First-principles data

compound  space group  theory  remark  enthalpy of formation [eV/atom]
Ta2Nb3N5  C2/m  TPSS  doubtful: it includes the strain energy of another functional's geometry  -1.01
NbWS2Se2  P3m1  r2SCAN  doubtful: it includes the strain energy of another functional's geometry  -0.89
Al₄Cr₃Sn₆  Ama2, no. 40  PBE  -  0.14
Heusler TiRu₂Al  -  RPBE  -  -0.74